Simulation summary

compound; symmetry; system; theory; remark; result
InSe3; P1; -; r²SCAN+rVV10 and r²SCAN; signs depend on the cell's orientation; "piezoelectric stress coefficient (e21) -0.05 C/m²; piezoelectric stress coefficient (e22) -0.17 C/m²; piezoelectric stress coefficient (e23) -0.44 C/m²; piezoelectric stress coefficient (e24) 0.08 C/m²; piezoelectric stress coefficient (e25) -0.01 C/m²; piezoelectric stress coefficient (e26) -0.09 C/m²"
orthorhombic Ga2O3; Pbcn, orthorhombic; CB electrons; r²SCAN + spin-orbit coupling; -; "Seebeck coefficient at 300 K (doping 1e+18 per cm³) -311 μV/K; Seebeck coefficient at 300 K (doping 1e+19 per cm³) -134 μV/K; Seebeck coefficient at 300 K (doping 1e+20 per cm³) -35 μV/K"